First-principles data

When Pa2TlC (space group R-3m) is calculated with r2SCAN meta-GGA, the crystallographic density D_x is 13.16 g cm⁻³, the energy relative to competing phases is -7 meV atom⁻¹, the E_coh is 5.90 eV/atom and the density of states at the Fermi level is 1.19 per eV per atom. We ran r2SCAN+D3 on (NO)(BF4) (space group P212121) and found that its crystallographic density D_x is 2.42 g cm⁻³ and its energy relative to competing phases is -75 meV atom⁻¹. Experimentally, (NO)(BF4) (rhombic, Pnma) has a density of 2.185 g/cm³ (298 K). We ran r2SCAN meta-GGA on YScB2N4 (space group R-3m) and found that its crystallographic density D_x is 3.39 g cm⁻³, its energy relative to competing phases is 178 meV atom⁻¹ and its E_coh is 6.50 eV/atom. When HfVO3 (space group Cmcm) is calculated with r2SCAN+U, the crystallographic density D_x is 8.17 g cm⁻³ and the energy relative to competing phases is 7 meV atom⁻¹. When La3Ag (space group R-3c) is calculated with r2SCAN+rVV10, the crystallographic density D_x is 6.74 g cm⁻³, the energy relative to competing phases is 89 meV atom⁻¹, the E_coh is 4.01 eV/atom and the density of states at the Fermi level is 1.18 per eV per atom. When HfBeB (space group P-6m2) is calculated with optB86b-vdW, the crystallographic density D_x is 9.80 g cm⁻³, the energy relative to competing phases is 8 meV atom⁻¹ and the density of states at the Fermi level is 0.33 per eV per atom. When Sr3SnO4 (space group I-43m) is calculated with r2SCAN meta-GGA, the crystallographic density D_x is 5.36 g cm⁻³, the energy relative to competing phases is 55 meV atom⁻¹ and the E_coh is 5.07 eV/atom. We ran r2SCAN+U on WMo3O6 (space group R3) and found that its crystallographic density D_x is 7.84 g cm⁻³ and its energy relative to competing phases is 84 meV atom⁻¹. When Th3As4 (space group I-43d) is calculated with r2SCAN meta-GGA, the crystallographic density D_x is 9.37 g cm⁻³, the energy relative to competing phases is -115 meV atom⁻¹ and the E_coh is 5.73 eV/atom. When KBaBiNbO6 (space group F-43m) is calculated with r2SCAN meta-GGA, the crystallographic density D_x is 6.43 g cm⁻³, the energy relative to competing phases is 55 meV atom⁻¹, the E_coh is 5.21 eV/atom and the density of states at the Fermi level is 0.19 per eV per atom. We ran r2SCAN+rVV10 on Sr2ZnTaO6 (space group I4/m) and found that its crystallographic density D_x is 6.91 g cm⁻³, its E_coh is 5.90 eV/atom and its density of states at the Fermi level is 0.321 per eV per atom. We ran r2SCAN meta-GGA on LaCu9Zn4 (space group I4/mcm) and found that its crystallographic density D_x is 8.18 g cm⁻³, its energy relative to competing phases is -3 meV atom⁻¹, its E_coh is 3.37 eV/atom and its density of states at the Fermi level is 0.46 per eV per atom.